Simulation summary

r2SCAN meta-GGA predicts that Ni$_{3}$N [P6$_{3}$22] has an average DOS within approximately ±0.2 eV of the Fermi level of 0.570 states/eV per atom. DFT (PBEsol) gives MnAu2Sn [Fm-3m] (-0.75% uniaxial strain along [111]) an average DOS within approximately ±0.2 eV of the Fermi level of 0.316 states/eV per atom, a mean Fermi speed of 7.773 10⁵ m/s, a near-E$_{F}$ spin polarization of -36.45 %, a largest single-site spin moment (m$_{max}$) of 3.895 μ_B, a magnetocrystalline anisotropy per atom (positive favours an easy axis over an easy plane) of -0.022 meV/atom and a magnetocrystalline anisotropy energy per unit volume (positive values favor an easy axis) of -0.198 MJ/m³. OFR2 gives Ti [P6/mmm] ([11$\bar{2}$0], [1$\bar{1}$00] shear strain component = +3.6%) an average DOS within approximately ±0.2 eV of the Fermi level of 0.905 states/eV per atom, a mean Fermi speed of 2.135 10⁵ m/s, a strain-induced change in total energy of 4.503 meV/atom and a shear component of the stress tensor of 2.317 GPa. r2SCAN-L predicts that TiAl2 [Cmmm] (at 3 GPa) has an average DOS within approximately ±0.2 eV of the Fermi level of 0.421 states/eV per atom. r2SCAN meta-GGA predicts that rutile VO2 [P42/mnm] (+1.5% shear strain between [110] and [001]) has an average DOS within approximately ±0.2 eV of the Fermi level of 0.459 states/eV per atom, a near-E$_{F}$ spin polarization of 100 %, a largest single-site spin moment (m$_{max}$) of 1.119 μ_B, a strain-induced change in total energy of 0.897 meV/atom and a shear component of the stress tensor of 1.950 GPa. DFT (PBEsol) predicts that CoSe$_{2}$ [C2/m] has an average DOS within approximately ±0.2 eV of the Fermi level of 0.334 states/eV per atom. DFT (PBEsol) predicts that Pt2Si3 [P63/mmc] (+0.5% uniaxial strain along [11-20]) has an average DOS within approximately ±0.2 eV of the Fermi level of 0.290 states/eV per atom, a strain-induced change in total energy of 0.109 meV/atom and a uniaxial tensile stress (negative in compression) of 0.468 GPa. DFT (PBEsol) predicts that Fe$_{5}$Ti [F$\bar{4}$3m] has an average DOS within approximately ±0.2 eV of the Fermi level of 1.078 states/eV per atom, a near-E$_{F}$ spin polarization of -26.93 %, a G$_{H}$ of 96.93 GPa, a VRH-averaged elastic modulus E of 248.1 GPa, an elastic modulus C$_{11}$ of 289.2 GPa and an elastic modulus C$_{12}$ of 137.1 GPa. SG4 gives Ag2Cu2Al [Imm2] (-2% uniaxial strain along [100]) an average DOS within approximately ±0.2 eV of the Fermi level of 0.273 states/eV per atom. r2SCAN+rVV10 predicts that AlRh$_{4}$Ti$_{5}$ [P4/mmm] has an average DOS within approximately ±0.2 eV of the Fermi level of 1.087 states/eV per atom. DFT-LDA gives Cu$_{5}$Ag$_{4}$Ti [P3m1] an average DOS within approximately ±0.2 eV of the Fermi level of 0.410 states/eV per atom. MS-PBEl predicts that TiKCs$_{2}$F$_{6}$ [Fm$\bar{3}$m] (-2.25% biaxial strain in (111), no Poisson relaxation) (remark: doubtful: the cells may be in different spin or electronic states, so their differences needn't come from the stated change) has an average DOS within approximately ±0.2 eV of the Fermi level of 0.558 states/eV per atom. HSEsol predicts that Ni$_{5}$Ti [C2/m] has an average DOS within approximately ±0.2 eV of the Fermi level of 0.483 states/eV per atom. HSE06 hybrid DFT predicts that PdMn [P4/mmm] (+3% isotropic strain within the (001) plane) (remark: not the ground state) has an average DOS within approximately ±0.2 eV of the Fermi level of 0.337 states/eV per atom, a near-E$_{F}$ spin polarization of -20.82 % and a largest single-site spin moment (m$_{max}$) of 4.376 μ_B. In the lab, unstrained PdMn (CuAuI type, P4/mmm) shows an ordered moment of 4.4 μB (for Mn, 298 K, neutron diffraction). DFT (PBEsol) gives NiIr3Ga4 [Im-3m] an average DOS within approximately ±0.2 eV of the Fermi level of 0.561 states/eV per atom. r2SCAN meta-GGA gives Zn$_{2}$Sn$_{3}$SeTe$_{4}$ [R3m] an average DOS within approximately ±0.2 eV of the Fermi level of 0.119 states/eV per atom.